Si–O bond cleavage in Si(OH)<sub>3</sub>-OSiH<sub>3</sub> (a cluster model of SiO<sub>2</sub>) by H<sub>3</sub>PO<sub>4</sub> in aqueous solution, without additional explicit water molecules, etchant 1 mol L⁻¹, associative route by ωB97M-V/C-PCM//B3LYP-D4 (remark: this method missed its lab check; the change with temperature is unreliable) -> log10 k (Eyring, per bond, k in s⁻¹, 80 °C, 1 M etchant) 0.0, log10 k (Eyring, per bond, k in s⁻¹, 160 °C, 1 M etchant) 0.6
aqueous cleavage of the Si-O bond of Si-OH at a corner of the cage Si4O6, whose other corners bear H (a cluster model of SiO2) by acid hydrolysis with H3O⁺, 3 additional explicit H₂O, etchant at 1 mol L⁻¹, associative reaction path by PBE0-D3(BJ)/SMD//B3LYP-D4 (remark: this method missed its lab check; the change with temperature is unreliable; probably too high, as the hydronium must stay beside the bond) -> log10 k (Eyring, per bond, k in s⁻¹, 80 °C, 1 M etchant) 0.7, log10 k (Eyring, per bond, k in s⁻¹, 160 °C, 1 M etchant) 1.0
scission of the Sn-O bond of Sn(OH)<sub>3</sub>-OZn(OH)(H<sub>2</sub>O)<sub>2</sub> by H<sub>3</sub>PO<sub>4</sub> in aqueous medium, with Sn(OH)<sub>3</sub>-OZn(OH)(H<sub>2</sub>O)<sub>2</sub> a cluster model of an oxide of In, Ga, Zn or Sn such as IGZO or ITO, extra explicit waters: 3, etchant: 1 M, path: new group binds to the metal first by LC-ωPBE-D3(BJ)/SMD//B3LYP-D4 (remark: this method missed its lab check; the change with temperature is unreliable; the metal has fewer neighbors than in many solids, so may react far more easily than its film; the metal may hold too few waters; ωB97M-V's barriers on metals are below measured ones; forms with a further bridge, which can be much lower, were left out) -> log10 k (Eyring, per bond, k in s⁻¹, 80 °C, 1 M etchant) 6.0, log10 k (Eyring, per bond, k in s⁻¹, 160 °C, 1 M etchant) 7.4
aqueous cleavage of the Si-Si bond of SiF3-SiH2CH3 (a cluster model of carbon-doped silicon) by F⁻, 3 additional explicit H₂O, etchant at 1 mol L⁻¹, associative reaction path by r²SCAN-D4/SMD//B3LYP-D4 (remark: this method missed its lab check; the change with temperature is unreliable) -> log10 k (Eyring, per bond, k in s⁻¹, 80 °C, 1 M etchant) 0.1
F⁻ attack on a Si(OSiH<sub>3</sub>)F<sub>2</sub>-OSiH<sub>3</sub> cluster representing SiO<sub>2</sub> with Si–O bond rupture in aqueous medium, +1 explicit H2O, [etchant] = 1 M, associative route by DLPNO-CCSD(T)/CBS//B3LYP-D4 plus ωB97M-V/SMD solvation (remark: this method missed its lab check; the change with temperature is unreliable; with so few waters the barrier may be far off) -> log10 k (Eyring, per bond, k in s⁻¹, 80 °C, 1 M etchant) -1.5
acid hydrolysis of the Ge–O bond in Ge(OH)F<sub>2</sub>-OSiH<sub>3</sub> (a cluster model of SiGe oxide) with aqueous H<sub>3</sub>O⁺, 3 additional explicit H₂O, etchant at 1 mol L⁻¹, associative reaction path by LC-ωPBE-D3(BJ)/SMD//B3LYP-D4 (remark: this method missed its lab check; the change with temperature is unreliable; probably too high, as the hydronium must stay beside the bond) -> log10 k (Eyring, per bond, k in s⁻¹, 80 °C, 1 M etchant) 2.9, log10 k (Eyring, per bond, k in s⁻¹, 160 °C, 1 M etchant) 2.8
OH⁻-induced splitting of SiH<sub>2</sub>F-GeH<sub>3</sub> (SiGe model cluster) at its Si–Ge bond under aqueous conditions, 3 additional explicit H₂O, etchant at 1 mol L⁻¹, associative reaction path by ωB97M-V/SMD//B3LYP-D4 (remark: this method missed its lab check; the change with temperature is unreliable; rough, as its top isn't a saddle; ωB97M-V's barriers for Ge and SiGe are far above those from measured etch rates) -> log10 k (Eyring, per bond, k in s⁻¹, 80 °C, 1 M etchant) 7.0
oxidation of the Ga–P bond in GaP (modeled as the cluster Ga(OH)<sub>2</sub>(H<sub>2</sub>O)-PH<sub>2</sub>) by H<sub>2</sub>O<sub>2</sub> together with H<sub>3</sub>O⁺ in water, 3 extra waters included explicitly, relative to the preassociated etchant at 1 M, multistep oxidation path by ωB97M-V/C-PCM//B3LYP-D4 (remark: this method missed its lab check; the change with temperature is unreliable; probably too high, as this functional overestimates saddles with a long O-O bond; the metal has fewer neighbors than in many solids, so may react far more easily than its film; the metal may hold too few waters; ωB97M-V's barriers on metals are below measured ones) -> log₁₀(k<sub>TST</sub>/s⁻¹) per bond (80 °C, [preassociated etchant] = 1 M) -1.7
aqueous oxidation of the Ge-H bond of GeH(SiH<sub>3</sub>)<sub>2</sub>-H (a SiGe cluster model) by H<sub>2</sub>O<sub>2</sub> with F⁻, microsolvated by 3 additional waters, 1 M etchant with its components preassociated, oxidation in a single step by PBE0-D3(BJ)/SMD//B3LYP-D4 (remark: this method missed its lab check; the change with temperature is unreliable; B3LYP-D4 and ωB97M-V disagree, so the saddle may be misplaced; ωB97M-V's barriers for Ge and SiGe are far above those from measured etch rates) -> log₁₀(k<sub>TST</sub>/s⁻¹) per bond (80 °C, [preassociated etchant] = 1 M) -7.8
B–O bond cleavage in BF<sub>2</sub>-OSi(OH)<sub>3</sub> (a borosilicate glass cluster model) by H<sub>3</sub>PO<sub>4</sub> in aqueous solution, 3 additional explicit H₂O, etchant at 1 mol L⁻¹, associative reaction path by r²SCAN-D4/SMD//B3LYP-D4 (remark: this method missed its lab check; rough, as its top isn't a saddle) -> log10 k (Eyring, per bond, k in s⁻¹, 25 °C, 1 M etchant) 0.0
NH<sub>3</sub>-promoted Si–C hydrolysis in water of Si(OSiH<sub>3</sub>)<sub>2</sub>(OH)-CH<sub>3</sub> (a cluster model of low-k organosilicate glass), 3 additional explicit H₂O, etchant at 1 mol L⁻¹, associative reaction path by LC-ωPBE-D3(BJ)/SMD//B3LYP-D4 (remark: this method missed its lab check; the change with temperature is unreliable) -> log10 k (Eyring, per bond, k in s⁻¹, 80 °C, 1 M etchant) -13.8
Si–Si bond rupture in aqueous medium with HF as the etching species (silicon represented by the cluster SiF<sub>3</sub>–SiH<sub>2</sub>F), 3 additional explicit H₂O, etchant at 1 mol L⁻¹, associative reaction path by PBE0-D3(BJ)/SMD//B3LYP-D4 (remark: this method missed its lab check; the change with temperature is unreliable) -> log10 k (Eyring, per bond, k in s⁻¹, 80 °C, 1 M etchant) -3.4
the aqueous cleavage of the B-N bond of B(NH2)2-NHB(NH2)2 (a cluster model of boron nitride) by water, 3 further explicit waters, in pure water, associative path by PBE0-D3(BJ)/SMD//B3LYP-D4 (remark: this method missed its lab check; the change with temperature is unreliable) -> decadic logarithm of the Eyring–Polanyi rate per bond in s⁻¹ at 80 °C in neat water -2.0, decadic logarithm of the Eyring–Polanyi rate per bond in s⁻¹ at 160 °C in neat water -0.9
breaking of the Si-N bond by F⁻(aq) in silicon nitride modeled as the cluster SiF<sub>3</sub>-NHSiH<sub>3</sub>, 6 additional explicit H₂O, etchant at 1 mol L⁻¹, associative reaction path by r²SCAN-D4/SMD//B3LYP-D4 (remark: this method missed its lab check; the change with temperature is unreliable; another path, with a much lower barrier, may be taken instead; ωB97M-V's Si-N barriers are far below those from measured etch rates) -> log10 k (Eyring, per bond, k in s⁻¹, 80 °C, 1 M etchant) 8.5
aqueous oxidation of the Ge-Ge bond of GeH3-GeH3 (a cluster model of germanium) by H2SO5, microsolvated by 3 additional waters, 1 M etchant with its components preassociated, oxidation in a single step by ωB97M-V/C-PCM//B3LYP-D4 (remark: this method missed its lab check; the change with temperature is unreliable; B3LYP-D4 and ωB97M-V disagree, so the saddle may be misplaced; probably too high, as this functional overestimates saddles with a long O-O bond; ωB97M-V's barriers for Ge and SiGe are far above those from measured etch rates) -> log₁₀(k<sub>TST</sub>/s⁻¹) per bond (80 °C, [preassociated etchant] = 1 M) -13.2, log₁₀(k<sub>TST</sub>/s⁻¹) per bond (130 °C, [preassociated etchant] = 1 M) -10.9
the aqueous cleavage of the Si-O bond of Si(OSiH3)2F-OSiH3 (a cluster model of SiO2) by F⁻, 3 further explicit waters, etchant at 1 mol/L, associative path by ωB97M-V/SMD//B3LYP-D4 (remark: this method missed its lab check; rough, as its top isn't a saddle) -> log10 k (Eyring, per bond, k in s⁻¹, 25 °C, 1 M etchant) 0.0, log k<sub>2</sub> (Eyring, per bond, k<sub>2</sub> in M⁻¹ s⁻¹, 25 °C, infinite dilution) 0.0
Si–H cleavage reaction of SiH<sub>2</sub>(OH)-H with HF<sub>2</sub>⁻ in water, 3 additional explicit H₂O, etchant at 1 mol L⁻¹, associative reaction path by r²SCAN-D4/SMD//B3LYP-D4 (remark: this method missed its lab check; the change with temperature is unreliable) -> log10 k (Eyring, per bond, k in s⁻¹, 80 °C, 1 M etchant) 5.9
NH<sub>3</sub>-facilitated splitting of the Si–N linkage of Si(NHSiH<sub>3</sub>)(OH)<sub>2</sub>-NHSiH<sub>3</sub> (a molecular model of silicon nitride) by water in aqueous media, 3 additional explicit H₂O, etchant at 1 mol L⁻¹, associative reaction path by ωB97M-V/C-PCM//B3LYP-D4 (remark: this method missed its lab check; the change with temperature is unreliable; ωB97M-V's Si-N barriers are far below those from measured etch rates) -> log10 k (Eyring, per bond, k in s⁻¹, 80 °C, 1 M etchant) 0.0
OH⁻-induced splitting of Ti(OH)<sub>3</sub>-OTi(OH)<sub>3</sub> (TiO<sub>2</sub> model cluster) at its Ti–O bond under aqueous conditions, hydrolysis in 1 M etchant with 4 extra explicit solvent waters by PBE0-D3(BJ)/SMD//B3LYP-D4 (remark: this method missed its lab check; the change with temperature is unreliable; the metal has fewer neighbors than in many solids, so may react far more easily than its film; the metal may hold too few waters; ωB97M-V's barriers on metals are below measured ones; forms with a further bridge, which can be much lower, were left out) -> log10 k (Eyring, per bond, k in s⁻¹, 80 °C, 1 M etchant) 6.3
HF-induced splitting of Hf(OH)<sub>3</sub>-OHf(OH)<sub>3</sub> (HfO<sub>2</sub> model cluster) at its Hf–O bond with H<sub>3</sub>O⁺ as co-reactant under aqueous conditions, 1 M pre-complexed etchant, +3 explicit H2O, new metal-ligand bond forms first by PBE0-D3(BJ)/SMD//B3LYP-D4 (remark: this method missed its lab check; the metal has fewer neighbors than in many solids, so may react far more easily than its film; the metal may hold too few waters; ωB97M-V's barriers on metals are below measured ones; forms with a further bridge, which can be much lower, were left out) -> log₁₀(k<sub>TST</sub>/s⁻¹) per bond (25 °C, [preassociated etchant] = 1 M) 3.0
the aqueous cleavage of the Si-Si bond of SiF-Si at a corner of a ten-atom cage cut from silicon and capped with H, as on a (111) face (a cluster model of silicon) by HF with H3O⁺, 3 further explicit waters, etchant at 1 mol/L, its parts already together, associative path by ωB97M-V/C-PCM//B3LYP-D4 (remark: this method missed its lab check; the change with temperature is unreliable) -> log₁₀(k<sub>TST</sub>/s⁻¹) per bond (80 °C, [preassociated etchant] = 1 M) -10.2
Si–N bond-breaking reaction between HF and SiF<sub>3</sub>-NHSiH<sub>3</sub> (silicon nitride in the cluster approximation) under aqueous conditions, 4 additional explicit H₂O, etchant at 1 mol L⁻¹, associative reaction path by PBE0-D3(BJ)/SMD//B3LYP-D4 (remark: this method missed its lab check; the change with temperature is unreliable; ωB97M-V's Si-N barriers are far below those from measured etch rates) -> log10 k (Eyring, per bond, k in s⁻¹, 80 °C, 1 M etchant) 6.4
wet-chemical oxidation of silicon by an aqueous HCl/H<sub>2</sub>O<sub>2</sub> mixture as modeled at the Si-Si bond of the Si(SiH<sub>3</sub>)<sub>2</sub>F-SiH<sub>3</sub> cluster, microsolvated by 3 additional waters, 1 M etchant with its components preassociated, oxidation in a single step by r²SCAN-D4/SMD//B3LYP-D4 (remark: this method missed its lab check; the change with temperature is unreliable) -> log₁₀(k<sub>TST</sub>/s⁻¹) per bond (80 °C, [preassociated etchant] = 1 M) 0.9
the aqueous cleavage of the Ge-Si bond of Ge(SiH3)(OH)2-SiH3 (a cluster model of SiGe) by OH⁻, 1 further explicit water, etchant at 1 mol/L, associative path by LC-ωPBE-D3(BJ)/SMD//B3LYP-D4 (remark: this method missed its lab check; the change with temperature is unreliable; with so few waters the barrier may be far off; ωB97M-V's barriers for Ge and SiGe are far above those from measured etch rates) -> log10 k (Eyring, per bond, k in s⁻¹, 80 °C, 1 M etchant) 2.1